First-principles data

At the DFT (r2SCAN) level, Ni1 Zn5 Zr1 (space group P4/mmm, No. 123) shows an elastic tensor component C11 of 193 GPa, an elastic tensor component C12 of 33.9 GPa, an elastic tensor component C13 of 94.0 GPa, an elastic tensor component C33 of 157 GPa, an elastic tensor component C44 of 75.2 GPa and an elastic tensor component C66 of 42.7 GPa.
At the DFT (r2SCAN) level, B1 Hf2 Ru6 (space group Fm-3m, No. 225) shows an atomic volume of 14 A^3/atom.
At the DFT (r2SCAN) level, K6InO4 (space group P63mc) shows an optical reflectivity R at 450 nm of 4 %, an optical reflectivity R at 550 nm of 4 %, an optical reflectivity R at 633 nm of 1 % and an optical reflectivity R at 650 nm of 1 %.
According to DFT (r2SCAN), Au4 Cu1 Ga3 Y2 (space group P-4m2, No. 115) has a σ_abs/V for a small spherical nanoparticle in water at λ = 400–700 nm of 25 μm²/μm³ and a σ_abs/V for a small spherical nanoparticle in water at λ = 700–1350 nm of 4.7 μm²/μm³.